Formula & System & Method & Remark & Result \\
\hline
free-standing slab model of the anatase (I41/amd) TiO2 (101) surface containing 6 cation layers & 2×1 lateral cell (39 Å²), no adsorbates, 1 substitutional Y at Ti sites and 1 H_i, dopants in the film centre & r2SCAN+rVV10 & not checked against measurements; the k-mesh can miss a band edge & ionization energy of the surface with the higher vacuum level 7.67 eV; depth of the valence band maximum below the lower of the two surface vacuum levels 7.54 eV; electron affinity of the surface with the higher vacuum level 5.00 eV; electron affinity Eea of the termination with the lower vacuum energy 4.87 eV; calculated energy gap (counting any surface states) 2.7 eV \\
t-ZrO2 (101) slab in vacuum (P42/nmc, 6 cation layers) & indexed on a 3.6 × 3.6 × 5.2 Å cell, with 2 H2O taken up on each face, doped with 2 Y for Zr and 1 O vacancy per 45 Å² cell, dopants in the second cation layer & one-shot HSE06 on r2SCAN+rVV10 orbitals and geometries & not checked against measurements; includes a lasting rearrangement of the host; sensitive to the arrangement of H; the k-mesh can miss a band edge & ionization energy of the surface near the dopants 6.93 eV; ionisation energy of the far face 7.69 eV; surface electron affinity on the side of the slab closer to the dopants 1.39 eV; far-side electron affinity 2.16 eV; calculated energy gap (counting any surface states) 5.5 eV \\
a free-standing (101) film of 6 cation layers cut from rutile (P42/mnm) TiO2 & 2×1 cell, with 1 × (O replaced by 2 Cl) on each face per 50 Å² cell & one-shot HSE06 on r2SCAN+rVV10 orbitals and geometries & not checked against measurements; the k-mesh can miss a band edge & two-surface average ionization energy (IE) 8.80 eV \\
c-CeO2(100) (fluorite, Fm-3m, free-standing slab, 6 cation layers) & surface oxygen replaced by chlorine (2 Cl per O), 1 O exchanged per side per 29 Å² & one-shot HSE06 on r2SCAN+rVV10 orbitals and geometries & not checked against measurements; the k-mesh can miss a band edge & two-surface average ionization energy (IE) 8.70 eV \\
free-standing HfO2 slab (parent phase: polar orthorhombic Pca21, orientation: (100), cation layers: 6) & polarization along c, 1×2 supercell of 51 Å², unpassivated, 2 Sc on Hf sites plus 1 V_O, dopants in the central layers & r2SCAN+rVV10 & not checked against measurements; the doped film is only metastable; the k-mesh can miss a band edge & ionization energy of the surface with the higher vacuum level 7.67 eV; depth of the valence band maximum below the lower of the two surface vacuum levels 7.40 eV; electron affinity of the surface with the higher vacuum level 3.68 eV; electron affinity Eea of the termination with the lower vacuum energy 3.40 eV; calculated energy gap (counting any surface states) 4.0 eV \\
unsupported 6-cation-layer Hf0.5Zr0.5O2 (001) slab cleaved from the antipolar Pbca phase & indexed on a 10.0 × 5.2 × 5.1 Å cell, Hf and Zr in alternate planes, bare, doped with 1 Ti for Hf per 53 Å² cell, dopants in the second cation layer & r2SCAN+rVV10 & not checked against measurements; includes a lasting rearrangement of the host; the k-mesh can miss a band edge & ionization energy of the surface near the dopants 7.36 eV; ionisation energy of the far face 6.59 eV; surface electron affinity on the side of the slab closer to the dopants 4.39 eV; far-side electron affinity 3.63 eV; calculated energy gap (counting any surface states) 3.0 eV \\
(110) slab in vacuum with 10 cation layers cleaved from bulk rock-salt ZnO (space group Fm-3m) & 2 by 2 cell, each surface having taken up 3 H2O for every 51 Å² & one-shot HSE06 on r2SCAN+rVV10 orbitals and geometries & not checked against measurements; sensitive to the arrangement of H; the k-mesh can miss a band edge & two-surface average ionization energy (IE) 5.56 eV; mean of the top- and bottom-surface EAs 2.50 eV; calculated energy gap (counting any surface states) 3.1 eV \\
unsupported ultrathin film of alpha-phase Al2O3 (corundum, R-3c) consisting of 7 cation layers parallel to (0001) & p(2×2), bare surfaces, 1 La_Al per 78 Å² cell in the first subsurface cation layer, hkl on a = 4.8, b = 4.8, c = 13.0 Å & one-shot HSE06 on r2SCAN+rVV10 orbitals and geometries & not checked against measurements; the k-mesh can miss a band edge & ionization energy of the surface near the dopants 5.58 eV; ionisation energy of the far face 6.62 eV; surface electron affinity on the side of the slab closer to the dopants 0.82 eV; far-side electron affinity 1.86 eV; calculated energy gap (counting any surface states) 4.8 eV \\
unsupported 6-cation-layer Hf0.5Zr0.5O2 (100) slab cleaved from the centrosymmetric orthorhombic Pbcn phase & 1 O replaced (2 F for each) per 30 Å² surface cell per side, layer-by-layer Hf/Zr ordering, indices of the 4.9 × 5.7 × 5.2 Å bulk cell & HSE06 on r2SCAN+rVV10 geometries & not checked against measurements; the k-mesh can miss a band edge & two-surface average ionization energy (IE) 9.40 eV; mean of the top- and bottom-surface EAs 3.23 eV; calculated energy gap (counting any surface states) 6.2 eV \\
a free-standing (-201) film of 6 cation layers cut from θ (C2/m) Al2O3 & indexed on a 11.8 × 2.9 × 5.6 Å cell, 2×1 cell, with 4 H2O taken up on each face per 41 Å² cell & one-shot HSE06 on r2SCAN+rVV10 orbitals and geometries & not checked against measurements; some molecules are loosely bound and turn easily; sensitive to the arrangement of H; the k-mesh can miss a band edge & two-surface average ionization energy (IE) 7.83 eV; mean of the top- and bottom-surface EAs 1.32 eV; calculated energy gap (counting any surface states) 6.5 eV \\
a free-standing (0001) film of 6 cation layers cut from hexagonal (P-3m1) La2O3 & indexed on a 3.9 × 3.9 × 6.1 Å cell, 2×2 cell, bare, doped with 1 Y for La per 53 Å² cell, dopants in the second cation layer & r2SCAN+rVV10 & not checked against measurements; the k-mesh can miss a band edge & ionization energy of the surface near the dopants 5.61 eV; ionisation energy of the far face 5.59 eV; surface electron affinity on the side of the slab closer to the dopants 1.36 eV; far-side electron affinity 1.34 eV; calculated energy gap (counting any surface states) 4.2 eV \\
(100)-oriented freestanding β-Ga2O3 (C2/m) film 6 cation layers thick & indexed on a 12.2 × 3.0 × 5.8 Å cell, 2×1 cell, bare, doped with 1 Si for Ga and 1 N for O per 35 Å² cell, dopants in the second cation layer & one-shot HSE06 on r2SCAN+rVV10 orbitals and geometries & not checked against measurements; the k-mesh can miss a band edge & ionization energy of the surface near the dopants 7.29 eV; ionisation energy of the far face 7.97 eV; surface electron affinity on the side of the slab closer to the dopants 3.69 eV; far-side electron affinity 4.37 eV; calculated energy gap (counting any surface states) 3.6 eV \\